Simulation summary

Task: estimate the r²SCAN+rVV10, from the optical spectrum result for Tl5Ca2N (P-3m1, #164) (wavelength: 633, thickness: 10).
Answer: plasma energy of the free electrons 4.20 eV